Calculated properties

The reaction Cl* + H* → HCl (ligand's removal by adsorbed hydrogen; following HCl → Cl* + H*) on bare Co(0001) (0.84 nm² cell) was studied in transition-state theory on RPBE//r²SCAN+rVV10 (remark: not checked against measurements; the products lie above the transition state), where its log10 of the rate coefficient for crossing the barrier, in s⁻¹, at 100 °C equals -5.4, its log10 of the rate coefficient for crossing the barrier, in s⁻¹, at 200 °C equals -1.0, its log10 of the rate coefficient for crossing the barrier, in s⁻¹, at 300 °C equals 1.8 and its log10 of the rate coefficient for crossing the barrier, in s⁻¹, at 400 °C equals 3.8.